Computed values

DFT (r2SCAN) run on Mg-Pd-In-Sn compound MgPdInSn (P3m1, No. 156) finished: ε_2^inter(3 eV) = 10, ε_2^inter(5 eV) = 5.2
DFT (r2SCAN) run on Zr6CoNi (Amm2) finished: Zr–Co nearest-neighbor distance = 2.58 Å, Zr–Ni nearest-neighbor distance = 2.61 Å
r²SCAN+U run on CsTl2NpI8 (cesium thallium neptunium iodide) (P-1, No. 2) finished: mean Bader atomic volume of cesium = 43.5 Å3, mean Bader atomic volume of thallium = 33.8 Å3, mean Bader atomic volume of neptunium = 21.2 Å3, mean Bader atomic volume of iodine = 50.6 Å3
DFT (r2SCAN) run on Sr3ScTa2O9 (strontium scandium tantalum oxide) (P-3m1, No. 164) finished: ε_2^inter(0.5 eV) = 0.40, ε_2^inter(0.75 eV) = 0.09, ε_2^inter(1 eV) = 0.04, ε_2^inter(1.25 eV) = 0.15, ε_2^inter(1.5 eV) = 0.43, ε_2^inter(2 eV) = 0.50
DFT (r2SCAN) run on MnPd7Sb2Te2 (I4/mmm, No. 139) finished: volume per atom = 20.1 Å^3/atom
r²SCAN+rVV10 run on K2PbI4 (potassium lead iodide) (Cmmm, No. 65) finished: c-axis hole mass m_h,c = 1.3 m_0, m*_h,b = 3.7 m_0, effective hole mass parallel to a = 5.7 m_0
r²SCAN+rVV10 run on ZrSe2IBr (P-1, No. 2) finished: electron m* at 4° relative to [1−11] = 1.8 m_0, electron m* at 13° relative to [1−1−1] = 2.5 m_0, electron m* at 12° relative to [11−1] = 10 m_0
DFT (r2SCAN) run on Ca-Au compound Ca3Au (Cmcm, No. 63) (remark: metallic, and in good metals electrons carry most of the heat) finished: K/G = 2.50, longitudinal sound velocity = 3.20 km s⁻¹, speed of sound (transverse waves) = 1.63 km s⁻¹, average speed of sound = 1.83 km s⁻¹, θ_D = 170 K, minimum phonon thermal conductivity = 0.35 W/m-K